* W at the Σ7 (21-30)[0001] symmetric tilt grain boundary in hcp Ru, one solute atom per 0.61 nm²: RPBE (remark: the same calculation in r2SCAN missed its lab check) E$_{seg}$,min (from a bulk Ru substitutional site, negative if bound) -0.30 eV
* silicon at the coincidence-lattice interface of ruthenium (0001) with the titanium-terminated (111) face of TiN, one solute atom per 1.01 nm², with TiN strained 0.3% and 0.3% to fit a 16:13 surface-cell match at 13.9° rotation: RPBE (remark: not checked against measurements; an idealized interface, with no sites tried inside the TiN) E$_{seg}$,min (from a bulk Ru substitutional site, negative if bound) -0.59 eV
* W impurity at the Ru(0001)/Ti(0001) CSL interface, A = 1.01 nm² per solute, coincidence lattice of 16:13 surface meshes, azimuthal rotation 13.9°, Ti strained by 2.2% and 2.2%: r²SCAN (remark: not checked against measurements; an idealized interface, with no sites tried inside the Ti) E$_{seg}$,min (from a bulk Ru substitutional site, negative if bound) -0.12 eV
* Zr at the coincidence interface of Ru(0001) with β-Si$_{3}$N$_{4}$(0001), one solute atom per 1.58 nm², with Si$_{3}$N$_{4}$ strained 2.6% and 2.6% to fit a 25:3 surface-cell match at 30° rotation: r²SCAN (remark: not checked against measurements; an idealized interface, with no sites tried inside the Si3N4) E$_{seg}$,min (from a bulk Ru substitutional site, negative if bound) -2.42 eV